DFT results

Calculations on a free-standing 2D crystal of InS (two layers, turned 180°, S over S) with hybrid DFT (HSE06) yield a calculated direct gap E_g,dir of 2.449 eV.
Calculations on Ti4Ta2AlCrC4 (P-6m2) (1 + 1 superlattice) with DFT (r2SCAN) yield a density of states within about 0.4 eV of the Fermi energy of 0.375 states/eV per atom, a DOS spin polarization near E_F of 15.18 % and a largest on-site spin moment of 3.144 μB.
With DFT (r2SCAN), we obtain for TaNbN2 (Pmm2) a mean atomic volume of 11 Å3/atom.
With DFT-PBEsol, we obtain for Al2AsP (P3m1) (3 + 3 superlattice) an electron effective mass of 0.38 m₀.
Calculations on a free-standing 2D crystal of FeBr2 (two layers, turned 180°, Br over a deeper Br) with r2SCAN+rVV10 yield a vacuum work function of 5.3 eV.
With PW91, we obtain for AlB2-type TaB2 a density of states within about 0.4 eV of the Fermi energy of 0.328 states/eV per atom.
With rev-vdW-DF2, we obtain for MnSTe (P2/m) a mean separation ⟨d⟩ between tellurium and its 3 closest neighbors of 2.671 Å.
Calculations on In3GaTeSeS2 (P3m1) (3 + 3 superlattice) with HSE06@PBE yield a calculated band-gap energy of 0.7 eV.
With DFT (LDA), we obtain for Ag4TiS4 (I-42m) (remark: doubtful: it relaxed to a cell whose proportions differ from the given one's by over 8%) a mean atomic volume of 19 Å3/atom.
With rev-vdW-DF2, we obtain for a free-standing 2D crystal of TaS2 (two layers, turned 180°, S over a hollow) a density of states within about 0.2 eV of the Fermi energy of 0.753 states/eV per atom and an interlayer binding energy E_b of the two sheets of 0.424 J/m2.
With PET-MAD-S 1.6 (machine-learned potential), we obtain for TaNbMo2As4 (Pm) (1 + 1 superlattice) a bulk elastic modulus of 140 GPa.
With PET-MAD-S 1.6 (machine-learned potential), we obtain for Y2Nb2N4SeS (P-6m2) (1 + 1 superlattice) an elastic stiffness constant C44 of 57.95 GPa and a highest zone-center phonon frequency of the computed cell of 812.9 cm-1.